Calculated properties

crystal & space group & system & method & remark & result \\
\hline
YCoAl$_{5}$ & P4/mmm & v$_{\mathrm{Y}}^{×}$, 28-atom cell & r²SCAN & - & average outward relaxation of the first-neighbor shell around the defect -0.105 angstrom; largest displacement of a host atom 0.138 angstrom \\
ε-Cu$_{3}$Sn(001) surface & Pmmn & 9.6 Å film & vdW-DF2 & - & electronic density of states near the Fermi level (within about 0.2 eV) 0.381 states/eV per atom \\
ZrSbSe & C2/m & Pb$_{\mathrm{Sb}}$, 1 in 10 & r²SCAN & - & substitutional energy 0.9 eV \\
ordered SnS$_{1.5}$Te$_{0.5}$ & Pmc2$_{1}$ & - & TM & doubtful: it includes the strain energy of another functional's geometry & formation energy -0.4 eV atom⁻¹ \\
AlSiO$_{3}$(10$\bar{1}$0) surface & P$\bar{3}$1m & 12.3 Å film & GGA-PBEsol & - & ionization potential 5.9 eV \\
BiF2Cl & - & (001) film, about 14 Å thick (on the ordered crystal's own axes), with H for the outermost F & MS-B86bl & - & CBM depth below vacuum 3.6 eV \\
MgV$_{2}$O$_{4}$ & I4$_{1}$/amd & - & r²SCAN & not the ground state & a 5.934 angstrom; lattice parameter c 8.390 angstrom \\
LuPtSn & P-62m & (10-10) surface, 6.4 Å film & HSE & doubtful: it includes the strain energy of another functional's geometry & surface energy 1.4 J/m2 \\
Y$_{4}$AuCu$_{2}$Zn(10$\bar{1}$0) surface & R$\bar{3}$m & 4.3 Å film & GGA-PBEsol & - & electron work function 3.1 eV \\
Pd$_{2}$Cu$_{7}$ & P$\bar{3}$1m & - & MACE-MPA-0 (machine-learned potential) & - & elastic stiffness constant C$_{44}$ 51.03 GPa; Poisson's ratio ν$_{H}$ in the Hill approximation 0.336; polycrystalline longitudinal sound velocity 4.785 km/s; shear sound speed (polycrystalline) 2.380 km/s; elastic Debye temperature θ$_{D}$ 339.0 K \\
Mo5Pt4 & I4/mmm & (110) surface, 17.7 Å film & r²SCAN+SOC & - & electron work function 4.5 eV \\
ordered In$_{0.375}$Ga$_{0.125}$Al$_{0.5}$N & R$\bar{3}$m & - & r²SCAN & - & a 3.036 angstrom; lattice parameter c 60.23 angstrom \\